1. Tl2RbGeS3 (C2/m): r2SCAN+rVV10 ΔH_f -0.7 eV atom⁻¹
2. In2CoY6 (Imm2): DFT (r2SCAN) magnetisation μ_0M 0.094 T, spin polarization of the density of states at the Fermi level 72 %
3. Y2Ni5Cu5 (Pmmm): DFT (r2SCAN) g(E_F) 0.36 per eV per atom
4. VZrO4 (C2/m): r2SCAN+U T_N 9.1 K, mean-field critical temperature 17 K, Weiss temperature θ_W 15 K, magnon bandwidth 15 meV, maximum spin-wave velocity 1.3 km s⁻¹, slowest spin-wave velocity v_sw 0.25 km s⁻¹